First-principles data

With PET-OMat-S (machine-learned potential), we obtain for a neutral vacancy on the iridium sublattice (V_Ir) in Lu2IrAgBi2 in R3m (24-atom cell, chemical potentials of the pure elements) a formation energy of 1.13 eV.